| compound | space group | system | method | remark | result |
|---|---|---|---|---|---|
| ordered Sb$_{2}$Se$_{1.5}$Te$_{1.5}$ | - | 2D form, +3% biaxial strain in its plane | LAK | - | orientationally averaged effective hole mass (harmonic average) 0.804 m_e |
| Al2GaInO6 | #146 | +1.6% biaxial strain in the (0001) plane, other dimensions held | LDA | - | orientationally averaged effective hole mass (harmonic average) 2.961 m_e |
| Ba$_{2}$AlTaO$_{6}$ | P4/mmm | +2% biaxial strain in the (100) plane, other dimensions held | vdW-DF-C09 | doubtful | orientationally averaged effective hole mass (harmonic average) 1.380 m_e |
| Be$_{3}$MgS$_{2}$Te$_{2}$ | R3m | - | PBEsol+D3(BJ) | - | orientationally averaged effective hole mass (harmonic average) 0.371 m_e |
| NbNO | I4$_{1}$md | - | PBE | - | orientationally averaged effective hole mass (harmonic average) 0.500 m_e |
| In$_{2}$AlP$_{3}$ | I-4m2 | - | PBE | - | orientationally averaged effective hole mass (harmonic average) 0.203 m_e |
| NaLaAsI | P4/mmm | - | PBEsol | doubtful: the gap is so narrow that the bands may be inverted | orientationally averaged effective hole mass (harmonic average) 0.168 m_e |
| ScGaAl$_{2}$N$_{4}$ | P-42m | - | PBEsol | - | orientationally averaged effective hole mass (harmonic average) 2.696 m_e; G$_{VRH}$ 76.95 GPa; E$_{VRH}$ 202.0 GPa; c$_{11}$ 238.0 GPa; c$_{12}$ 147.7 GPa |